First-principles data

compound, space group, method, result
Ag6GeO4(SeO4), "I41/amd, no. 141", r2SCAN, average Ag Bader charge 0.62 e; average Ge Bader charge 2.40 e; average Se Bader charge 2.91 e; average O Bader charge -1.13 e
NH4CrF4, "P42/mbc, no. 135", r2SCAN+U+rVV10, average N Bader charge -1.16 e; average H Bader charge 0.51 e; average Cr Bader charge 2.08 e; average F Bader charge -0.74 e
Nb12In3Sn, Pmmm, r2SCAN, average Nb Bader charge 0.28 e; average In Bader charge -0.79 e; average Sn Bader charge -0.98 e
manganese iron sulfide MnFe3S4, "P-43m, no. 215", r2SCAN, average Mn Bader charge 0.92 e; average Fe Bader charge 0.99 e; average S Bader charge -0.97 e
AlH7B2P2O13, "C2/c, no. 15", r2SCAN, average Al Bader charge 2.62 e; average H Bader charge 0.64 e; average B Bader charge 2.46 e; average P Bader charge 3.91 e; average O Bader charge -1.53 e
CsRbSn2Bi2, P3m1, r2SCAN+rVV10, average Cs Bader charge 0.68 e; average Rb Bader charge 0.72 e; average Sn Bader charge -0.11 e; average Bi Bader charge -0.60 e
TiVRu2, Fm-3m, r2SCAN, average Ti Bader charge 1.45 e; average V Bader charge 1.08 e; average Ru Bader charge -1.26 e
zirconium indium nitride Zr3InN, "P4/mbm, no. 127", r2SCAN, average Zr Bader charge 1.18 e; average In Bader charge -1.54 e; average N Bader charge -2.01 e
Ba-Au-Bi compound Ba4Au3Bi, "I4/mmm, no. 139", r2SCAN, average Ba Bader charge 1.26 e; average Au Bader charge -1.18 e; average Bi Bader charge -1.48 e
Cs3NbPo4, I-43m, r2SCAN+rVV10, average Cs Bader charge 0.75 e; average Nb Bader charge 1.25 e; average Po Bader charge -0.87 e
La6PdAu2N, P21/c, r2SCAN, average La Bader charge 1.22 e; average Pd Bader charge -1.55 e; average Au Bader charge -1.96 e; average N Bader charge -1.85 e
C8H9NO, "P-1, no. 2", r2SCAN+rVV10, average C Bader charge 0.21 e; average H Bader charge 0.10 e; average O Bader charge -1.25 e; average N Bader charge -1.38 e
potassium scandium hafnium selenide K3Sc3HfSe8, "R-3m, no. 166", r2SCAN+rVV10, average K Bader charge 0.80 e; average Sc Bader charge 1.82 e; average Hf Bader charge 2.13 e; average Se Bader charge -1.25 e
Sr2NiSbN, "P4/mmm, no. 123", r2SCAN, average Sr Bader charge 1.40 e; average Ni Bader charge 0.15 e; average Sb Bader charge -1.50 e; average N Bader charge -1.45 e
cesium plutonium zirconium selenide Cs3Pu2ZrSe6, "C2/m, no. 12", r2SCAN+rVV10, average Cs Bader charge 0.76 e; average Pu Bader charge 1.65 e; average Zr Bader charge 1.99 e; average Se Bader charge -1.26 e
lithium thallium indium iodide LiTlInI3, "P21/m, no. 11", r2SCAN+rVV10, average Li Bader charge 0.89 e; average Tl Bader charge 0.60 e; average In Bader charge 0.63 e; average I Bader charge -0.71 e
Cs-Pd-Hg compound CsPd2Hg, "R-3m, no. 166", r2SCAN, average Cs Bader charge 0.74 e; average Pd Bader charge -0.32 e; average Hg Bader charge -0.10 e
Zn3TeO6, "C2/c, no. 15", r2SCAN, average Zn Bader charge 1.38 e; average Te Bader charge 3.45 e; average O Bader charge -1.26 e
calcium copper antimonide Ca6CuSb2, "P-62m, no. 189", r2SCAN+rVV10, average Ca Bader charge 1.27 e; average Cu Bader charge -3.12 e; average Sb Bader charge -2.27 e
hafnium palladium germanide Hf6PdGe2, "P-62m, no. 189", r2SCAN, average Hf Bader charge 1.00 e; average Pd Bader charge -2.25 e; average Ge Bader charge -1.86 e
calcium scandium iridium germanide Ca2ScIr4Ge3, "P-4m2, no. 115", r2SCAN, average Ca Bader charge 1.43 e; average Sc Bader charge 1.54 e; average Ir Bader charge -1.22 e; average Ge Bader charge 0.16 e
barium cobalt oxide Ba2Co9O14, "R-3, no. 148", r2SCAN+U, average Ba Bader charge 1.61 e; average Co Bader charge 1.45 e; average O Bader charge -1.16 e
lanthanum rhodium indium arsenide La2Rh3InAs4, "P-4m2, no. 115", r2SCAN, average La Bader charge 1.58 e; average Rh Bader charge -0.57 e; average In Bader charge 0.55 e; average As Bader charge -0.50 e
Re-Ga compound ReGa3, "P42/mnm, no. 136", r2SCAN, average Re Bader charge -0.63 e; average Ga Bader charge 0.21 e